{"formula": "stannite-type SnZnAg₂S₄", "xc": "Boltzmann equation in the hybrid HSE06", "relative coherence contribution to the lattice thermal conductivity at 300 K (BTE, HSE06) [%]": 5.80, "HSE06 anisotropy ratio (max/min) of the lattice thermal conductivity at 300 K": 1.3, "smallest eigenvalue of the HSE06 κl tensor at 300 K [W m-1 K-1]": 1.73, "mean relative phonon linewidth at 300 K (HSE06) [%]": 3.3, "HSE06-BTE ⟨κl⟩ at 300 K [W m-1 K-1]": 2.11}